First-principles data

We ran DFT-r2SCAN on the recoil ejection of Cl from the surface of initially bare cubic TaN(100), then modified (added Cl: 10.4 per nm²) (T = 0 K, cell area A = 0.77 nm², outward recoil ⊥ surface, outermost Cl bound to 1 surface Ta) and found that its Cl–Ta bond length to the surface before the recoil is 2.30 Å, its initial Bader charge of the Cl recoil atom is -0.54 e and its mean Bader charge ⟨q_Ta⟩ of its bonding partners before the recoil is 2.13 e.